{"compound": "conversion of adsorbed CHCHC(O)CHC and adsorbed oxygen into adsorbed CCHC(O)CHC and adsorbed OH on Ru(0001)", "method": "harmonic transition-state theory on r²SCAN+rVV10//rev-vdW-DF2", "remark": "the same calculation in rev-vdW-DF2 missed its lab check on barriers", "log10 of the forward reaction rate per site in s⁻¹ at unit coverages and 200 °C": -2.7, "log10 of the forward reaction rate per site in s⁻¹ at unit coverages and 300 °C": 0.1, "log10 of the forward reaction rate per site in s⁻¹ at unit coverages and 400 °C": 2.1, "log10 of the reverse rate coefficient in s⁻¹ per surface site at 300 °C, for unit coverages of the reacting species": 4.0}
{"compound": "perovskite SrSnO3", "system": "(110) film at +2% biaxial strain, space group Pnma, pseudocubic axes a ≤ b, single domain at 0 K and fixed strain", "method": "LDA", "remark": "not checked against measurements", "lowest eigenvalue of ε(0)": 15.6, "principal static dielectric constant ε_2 (ε_1 ≤ ε_2 ≤ ε_3)": 16.2, "largest principal static dielectric constant": 19.3}
{"compound": "m-phase ZrO₂ (P21/c), Ca dopant at 3.12% of cation sites, O vacancies at 1.56% (charge-compensating) and 1.56% (uncompensated) of O sites", "system": "stress-free, one quasi-random Zr31CaO62 cell", "method": "HSE06", "remark": "not checked against measurements", "calculated energy band gap (counting any defect levels) [eV]": 2.4}
{"compound": "gaseous Ga(vinyl)3", "method": "PBE0-D3(BJ)", "Ga-C bond length (central atom to ligand) [Å]": 1.943, "partial charge on the central Ga from IAO population analysis [e]": 0.82, "Bader partial charge on the Ga centre [e]": 1.34}